r2SCAN meta-GGA gives TbPdTl (No. 189) a phonon energy below which half of the resistivity at 77 K lies of 8.8 meV.
r2SCAN meta-GGA predicts that SrAu₂Al₂ (No. 129) has a phonon energy below which half of the resistivity at 77 K lies of 6.5 meV.
r2SCAN meta-GGA gives Er6Cu16Al7 (Fm-3m) a phonon energy below which half of the resistivity at 77 K lies of 11 meV.
r2SCAN meta-GGA gives Ir₃Si (No. 140) a phonon energy below which half of the resistivity at 77 K lies of 15 meV.
r2SCAN meta-GGA predicts that YAg₂ (No. 139) has a phonon energy below which half of the resistivity at 77 K lies of 10 meV.
r2SCAN meta-GGA predicts that Sr₃Al₂Ge₂ (No. 71) has a phonon energy below which half of the resistivity at 77 K lies of 14 meV.
r2SCAN meta-GGA predicts that LaNiAg (No. 63) has a phonon energy below which half of the resistivity at 77 K lies of 9.8 meV.
PBEsol + spin-orbit coupling gives Y₂Au (No. 62) a phonon energy below which half of the resistivity at 77 K lies of 9.2 meV.
r2SCAN meta-GGA predicts that Zr₂NiAsP (No. 194) has a phonon energy below which half of the resistivity at 77 K lies of 15 meV.
PBEsol + spin-orbit coupling gives La₅PtSe₄ (No. 139) a phonon energy below which half of the resistivity at 77 K lies of 9.8 meV.
r2SCAN meta-GGA predicts that Ba2CuAu (Pmc21) has a phonon energy below which half of the resistivity at 77 K lies of 7.0 meV.
r2SCAN meta-GGA gives ZrIn₃ (No. 139) a phonon energy below which half of the resistivity at 77 K lies of 12 meV.
PBEsol + spin-orbit coupling gives YScAu4 (P4/mmm) a phonon energy below which half of the resistivity at 77 K lies of 8.9 meV.
r2SCAN meta-GGA predicts that MgPtZn₂ (No. 139) has a phonon energy below which half of the resistivity at 77 K lies of 9.4 meV.
PBEsol + spin-orbit coupling gives Sc3PtZn2 (P-3m1) a phonon energy below which half of the resistivity at 77 K lies of 7.2 meV.
r2SCAN meta-GGA gives Mg2RhAu (P4/mmm) a phonon energy below which half of the resistivity at 77 K lies of 8.8 meV.
r2SCAN meta-GGA gives C15 HfW₂ a phonon energy below which half of the resistivity at 77 K lies of 18 meV.
r2SCAN meta-GGA gives Mg3Ni2Al (Fd-3m) a phonon energy below which half of the resistivity at 77 K lies of 19 meV.
r2SCAN meta-GGA gives Ti3AlC4 (Pm-3m) a phonon energy below which half of the resistivity at 77 K lies of 29 meV.
r2SCAN meta-GGA gives CaRh₂Ge₂ (No. 139) a phonon energy below which half of the resistivity at 77 K lies of 14 meV.
PBEsol + spin-orbit coupling predicts that Sc₄Bi₃Te (No. 65) has a phonon energy below which half of the resistivity at 77 K lies of 12 meV.
r2SCAN meta-GGA gives ScRuRhIn (Pmmm) a phonon energy below which half of the resistivity at 77 K lies of 14 meV.
r2SCAN meta-GGA gives PdAg₂ (No. 12) a phonon energy below which half of the resistivity at 77 K lies of 14 meV.
r2SCAN meta-GGA gives 1T-Nb₂CS₂ (No. 164) a phonon energy below which half of the resistivity at 77 K lies of 14 meV.
r2SCAN meta-GGA gives NiSi₂P₃ (No. 44) a phonon energy below which half of the resistivity at 77 K lies of 11 meV.
r2SCAN meta-GGA predicts that Mg5PdAg4 (P4/mmm) has a phonon energy below which half of the resistivity at 77 K lies of 9.2 meV.
r2SCAN meta-GGA predicts that CaZnGe (No. 187) has a phonon energy below which half of the resistivity at 77 K lies of 9.3 meV.
r2SCAN meta-GGA gives YNi₂P₂ (No. 139) a phonon energy below which half of the resistivity at 77 K lies of 17 meV.
PBEsol + spin-orbit coupling predicts that Ca₂Pt₃ZnSi₄ (No. 115) has a phonon energy below which half of the resistivity at 77 K lies of 8.5 meV.
PBEsol + spin-orbit coupling predicts that hexagonal TaB₂ has a phonon energy below which half of the resistivity at 77 K lies of 15 meV.
r2SCAN meta-GGA predicts that Sc5SiSe4 (I4/m) has a phonon energy below which half of the resistivity at 77 K lies of 18 meV.
PBEsol + spin-orbit coupling predicts that CoSbTe (No. 31) has a phonon energy below which half of the resistivity at 77 K lies of 15 meV.